Calculated properties

DFT (r2SCAN) predicts that VAsO5 (Cc) has a shear modulus G of 10 GPa and an E of 24 GPa. r²SCAN+U predicts that Fe3BaNaO6 (Ia-3) has a shear modulus G of 41 GPa and an E of 106 GPa. DFT (r2SCAN) gives CoTiB4 (Pbam) a shear modulus G of 169 GPa and an E of 418 GPa. DFT (r2SCAN) gives rocksalt LaP (nonmagnetic calculation) a shear modulus G of 47.6 GPa and an E of 118 GPa. r²SCAN+U predicts that FeLi2F4 (Cmcm) has a shear modulus G of 40 GPa and an E of 102 GPa. r²SCAN+U+rVV10 gives Mn6CdLi7S7Br7 (R3) a shear modulus G of 12 GPa and an E of 32 GPa. r²SCAN+U predicts that Co2CuO4 (P-1) has a shear modulus G of 68 GPa and an E of 180 GPa. r²SCAN+U predicts that WInO4 (Cmmm) has a shear modulus G of 92 GPa and an E of 241 GPa. DFT (r2SCAN) gives BiNi2V (P6_3/mmc) a shear modulus G of 35 GPa and an E of 97 GPa. DFT (r2SCAN) predicts that MnSr3O4 (Pmmm) has a shear modulus G of 66 GPa and an E of 164 GPa. r²SCAN+rVV10 predicts that BaK2Te2 (P4/nmm) has a shear modulus G of 12 GPa and an E of 31 GPa. DFT (r2SCAN) predicts that RuErO4 (P-1) has a shear modulus G of 76 GPa and an E of 200 GPa.